DFT results

According to HSE, KNa$_2$Au$_3$BiSb (R3m, #160) has a mass density of 7.607 g/cc, a mean NN distance of 2.994 Å, an a of 5.934 Å, a c of 21.62 Å and an average distance from the Bi site to its 3 nearest neighbors of 2.788 Å.
According to r²SCAN, Be$_2$CdZnO$_4$ (P3m1, #156) has a mass density of 5.356 g/cc, a mean NN distance of 1.755 Å, an a of 2.992 Å, a c of 10.39 Å and an average distance from the O site to its 4 nearest neighbors of 1.891 Å.
According to r²SCAN, SrPtZn$_2$Si (I4mm, #107) has a mass density of 7.614 g/cc, a mean NN distance of 2.612 Å, an a of 4.307 Å, a c of 10.38 Å and an average distance from the Zn site to its 8 nearest neighbors of 2.811 Å.
At the r²SCAN level, WRu$_3$ (P6$_3$/mmc, #194) shows a mass density of 14.40 g/cc, a mean NN distance of 2.683 Å, an a of 5.468 Å, a c of 4.339 Å and an average distance from the W site to its 12 nearest neighbors of 2.709 Å.
According to r²SCAN, TaNbAg (P4/nmm, #129) has a mass density of 11.95 g/cc, a mean NN distance of 2.827 Å, an a of 3.342 Å, a c of 9.493 Å and an average distance from the Ag site to its 14 nearest neighbors of 3.023 Å.
At the r²SCAN level, Ta3W4Nb (Pmm2) shows a mass density of 16.57 g/cc, a mean NN distance of 2.636 Å, an a of 5.158 Å, a b-axis length of 5.187 Å, a c of 5.137 Å and an average distance from the Nb site to its 14 nearest neighbors of 3.001 Å.
According to r²SCAN, MgAu$_2$Sn (P4/mmm, #123) has a mass density of 11.55 g/cc, a mean NN distance of 2.953 Å, an a of 4.479 Å, a c of 3.849 Å and an average distance from the Au site to its 12 nearest neighbors of 3.024 Å.
At the r²SCAN level, PbFCl-type lanthanum fluoroselenide (P4/nmm, #129) shows a mass density of 6.369 g/cc, a mean NN distance of 2.760 Å, an a of 4.153 Å, a c of 7.163 Å and an average distance from the Se site to its 13 nearest neighbors of 3.309 Å. Experimentally, it has a = 4.14, c = 7.17 Å (β, PbFCl type).
According to GGA-PBEsol, Mg6S5Se (C2/m) has a mass density of 2.984 g/cc, a mean NN distance of 2.577 Å, an a of 6.404 Å, a b-axis length of 11.09 Å, a c of 6.402 Å and a β (conventional cell) of 109.5 deg.
According to r²SCAN, Ta$_5$Cu (Cmmm, #65) has a mass density of 15.67 g/cc, a mean NN distance of 2.779 Å, an a of 4.481 Å, a b-axis length of 10.23 Å, a c of 4.479 Å and a mean radius of the first coordination shell around the tantalum site of 2.954 Å.
According to r²SCAN, NaSbSSe (R3m, #160) has a mass density of 4.308 g/cc, a mean NN distance of 2.839 Å, an a of 4.006 Å, a c of 21.28 Å and an average distance from the Sb site to its 6 nearest neighbors of 2.829 Å.
According to HSE, Li$_3$SbSe$_4$ (I$\bar{4}$2m, #121) has a mass density of 3.755 g/cc, a mean NN distance of 2.518 Å, an a of 5.965 Å, a c of 11.40 Å and a mean separation ⟨d⟩ between selenium and its 4 closest neighbors of 2.546 Å.
At the r²SCAN level, Sc4Au6LiCu (I4mm) shows a mass density of 11.15 g/cc, a mean NN distance of 2.780 Å, an a of 4.956 Å, a c of 17.36 Å and an average distance from the Li site to its 10 nearest neighbors of 2.852 Å.
At the HSE level, NaCaCdSb (F-43m) shows a mass density of 4.468 g/cc, a mean NN distance of 3.298 Å, an a of 7.617 Å and an average distance from the Sb site to its 8 nearest neighbors of 3.298 Å.
At the r²SCAN level, lanthanum trialuminide (LaAl$_3$) (Pm$\bar{3}$m, #221) shows a mass density of 4.168 g/cc, a mean NN distance of 3.140 Å, an a of 4.441 Å and an average distance from the Al site to its 12 nearest neighbors of 3.140 Å. When LaAl3 (P63/mmc) is measured, the density is 4.12 g/cm³ (X-ray density).
According to r²SCAN, Cd$_2$SiGePSbAs$_2$ (P1, #1) has a mass density of 5.151 g/cc, a mean NN distance of 2.415 Å, an a of 5.997 Å, a b-axis length of 6.021 Å, a c of 6.967 Å and a mean separation ⟨d⟩ between silicon and its 4 closest neighbors of 2.396 Å.
At the r²SCAN level, zinc metasilicate (ZnSiO$_3$) (R$\bar{3}$c, #167) shows a mass density of 4.400 g/cc, a mean NN distance of 1.688 Å, an a of 5.022 Å, a c of 14.67 Å and an average distance from the Si site to its 3 nearest neighbors of 1.582 Å. In the lab, ZnSiO3 (ilmenite, R-3) shows a density of 5.253 g/cm³ (X-ray density, powder X-ray diffraction).
At the r²SCAN level, NiVF$_6$ (R$\bar{3}$, #148) (remark: not the ground state) shows a mass density of 3.917 g/cc, a mean NN distance of 1.866 Å, an a of 4.962 Å, a c of 13.34 Å and an average distance from the V site to its 6 nearest neighbors of 1.849 Å.
At the r²SCAN level, Ag$_2$InGaTe$_4$ (I$\bar{4}$, #82) shows a mass density of 5.838 g/cc, a mean NN distance of 2.704 Å, an a of 6.438 Å, a c of 12.50 Å and an average distance from the Te site to its 4 nearest neighbors of 2.762 Å.
At the r²SCAN level, LiAg$_3$O$_2$ (Pn$\bar{3}$m, #224) shows a mass density of 6.955 g/cc, a mean NN distance of 2.413 Å, an a of 5.573 Å, a mean separation ⟨d⟩ between lithium and its 4 closest neighbors of 2.413 Å and a mean separation ⟨d⟩ between silver and its 4 closest neighbors of 2.413 Å. Experimentally, LiAg3O2 (Ibam) has a density of 7.04 g/cm³.
According to HSE, Cs$_4$PdPtH$_4$ (Cmmm, #65) has a mass density of 5.059 g/cc, a mean NN distance of 2.289 Å, an a of 6.395 Å, a b-axis length of 13.44 Å, a c of 6.396 Å and a mean separation ⟨d⟩ between palladium and its 2 closest neighbors of 1.697 Å.
At the HSE level, InAl3P2Sb2 (Amm2) shows a mass density of 4.022 g/cc, a mean NN distance of 2.501 Å, an a of 4.162 Å, a b-axis length of 8.389 Å, a c of 11.85 Å and a mean separation ⟨d⟩ between antimony and its 4 closest neighbors of 2.659 Å.
At the r²SCAN level, gallium monoselenide (GaSe) (Pnnm, #58) shows a mass density of 4.694 g/cc, a mean NN distance of 2.452 Å, an a of 5.893 Å, a b-axis length of 9.300 Å, a c of 3.839 Å and an average distance from the Ga site to its 4 nearest neighbors of 2.456 Å. As measured, GaSe (hexagonal) has a density of 5.03 g/cm³ (300 K).
At the HSE level, Mg$_2$SiGeO$_6$ (C2/m, #12) shows a mass density of 4.749 g/cc, a mean NN distance of 1.866 Å, an a of 9.213 Å, a b-axis length of 2.743 Å, a c of 6.791 Å and a β (conventional cell) of 91.51 deg.